Crystal	Case	Method	Remark	Solution energy (taking up monoclinic NbON and giving off monoclinic HfO2) [eV per Nb]
polar o-phase (Pca21) HfO2 (001) film with 6 layers of metal ions and vacuum on both sides	polar axis c, 1×2 cell, with 2 × (OH⁻ added on the positive face and H⁺ added on the negative face), doped with 1 Nb for Hf and 1 N for O per 52 Å² cell, dopants in the outermost cation layer at the polarization's positive face	r2SCAN+rVV10	not checked against measurements; includes a lasting rearrangement of the host	-0.679